formula; space group; case; method; remark; VBM depth below vacuum [eV]
Mg2Cd3STe4(100) slab; Imm2; slab thickness = 9.0 Å; HSEsol; -; 6.21
mercury zinc selenide Hg2ZnSe3; P3m1; (11-20) surface, slab thickness = 6.3 Å; PBEsol+D3(BJ); -; 5.46
mercury phosphide HgP2; P43212; (001) surface, slab thickness = 4.9 Å; HSE06 hybrid DFT; -; 5.09
Mo2S3Te; P2/m; sheet, 3 layers; SCAN+rVV10; doubtful; 5.64
sodium thallium arsenide Na2TlAs; P21/m; (010) surface, slab thickness = 4.5 Å; optPBE-vdW; -; 2.85
BiAs3Se6(010) slab; P21/m; slab thickness = 7.7 Å; EV93; -; 4.91
InAsS3; -; neutral sulfur monovacancy (next to 1 As and 2 In) in a sheet, supercell of 20 atoms; DFT-LDA; doubtful; 5.55
ScOBr; Pmmn; two-dimensional crystal, number of layers: 1; rVV10; -; 7.29
ilmenite-type ZnGeO3; R-3; (10-11) surface, 16.5 Å film; r2SCAN meta-GGA; -; 7.32
VSn2S5Se; Cm; two-dimensional crystal, 2-layer stack; MGGAC; doubtful; 6.62
Ra2AsI(11-20) slab; R-3m; slab thickness = 4.9 Å; DFT (PBEsol); -; 3.01
NaCoNi2O6; C2/m; (100) surface, 9.3 Å film; DFT (PBEsol); -; 6.36
Cu4ZrS4; I-42m; (001) surface, 16.0 Å film; MS0; -; 5.86
Ag2CdSiSSe3; Cm; (010) surface, 12.2 Å film; HISS; -; 6.59
SrTlO2Br(010) slab; P21/m; slab thickness = 8.7 Å; PBEsol+D3(BJ); -; 5.63
Ba2CuP2O8; -; (001) slab, ~13 Å thick, outermost O replaced by S; r2SCAN meta-GGA; -; 6.68
SnGe2; Imma; (110) surface, 6.0 Å film, hydrogen-capped; DFT (PBEsol); -; 5.07
CsBiSTe(11-20) slab; R3m; slab thickness = 13.0 Å; r2SCAN meta-GGA; -; 4.20
AsP3; Cm; two-dimensional crystal, number of layers: 1; HSE06+D3(BJ); doubtful; 6.59
indium aluminum phosphide InAl2P3; Cc; (010) surface, slab thickness = 11.9 Å; HISS; -; 6.29
sodium lithium silver iodide NaLi2AgI4; I-42m; (100) surface, slab thickness = 9.9 Å; HSE06 hybrid DFT; -; 6.70
cadmium manganese bromide CdMn2Br6; -; sulfur incorporated on the bromine sublattice in a sheet, site fraction 1/24; r2SCAN meta-GGA; -; 6.22
Sc-Nb-Pt-Sn compound ScNbPt2Sn2; Pmn21; (100) surface, slab thickness = 4.4 Å; r2SCAN meta-GGA; -; 4.29
magnesium nickel oxide Mg2NiO3; P-3m1; (11-20) surface, slab thickness = 7.5 Å; r2SCAN meta-GGA; -; 4.08
lithium oxide Li2O; P42/mnm; (001) surface, slab thickness = 4.6 Å; DFT (PBEsol); -; 4.68
SrZnO2; P3121; (10-10) surface, 16.3 Å film; MS1; -; 4.29
tin telluride SnTe2; Pa-3; (110) surface, slab thickness = 5.3 Å; vdW-DF3-opt2; -; 4.98
ordered PbS0.6Te0.4(010) slab; R-3m; slab thickness = 4.3 Å; HISS; -; 5.15
tantalum molybdenum rhenium sulfide TaMo3ReS10; -; tungsten incorporated on the molybdenum sublattice (site 3 of 3) in a sheet, site fraction 1/6; DFT (PBEsol); -; 5.29
cesium lithium chromium bromide Cs2LiCrBr6; P-3m1; (10-10) surface, slab thickness = 12.9 Å; BLYP; -; 4.89
potassium platinum antimonide K2PtSb2; Cmcm; (010) surface, slab thickness = 14.5 Å; SCAN+rVV10; -; 2.57
ScAlO3 perovskite(100) slab; -; slab thickness = 10.4 Å; WC; -; 6.47